Computed values

With HISS, we obtain for an O vacancy with added NH near the interface of amorphous HfO2 on amorphous InGaZn4O7 (0.6 Å into the amorphous InGaZn4O7 from interface 1) (remark: one site in one model; the passivant doesn't stay bonded at the defect; the same calculation in HSE06 missed its lab check) a (+3/0) charge transition level above the a-InGaZn4O7 VBM of 1.97 eV.
Calculations on an O vacancy near the interface of amorphous Al2O3 on amorphous InGaZn4O7 (3.0 Å into the amorphous Al2O3 from interface 1, at a site bonded to 3 Al) with TASK (remark: one site in one model; a metastable level in HSE06; includes a wider rearrangement of the stack; not converged with the cell's size; the same calculation in HSE06 missed its lab check) yield a (+1/0) charge transition level above the a-InGaZn4O7 VBM of 1.91 eV.